We ran r²SCAN with HSE06 band edges on the point defect V_P in tetragonal SrZnPF (space group P4/nmm) (Δμ at the growth limit of lowest defect ΔHf) and found that its formation energy with the Fermi level at midgap is 0.95 eV.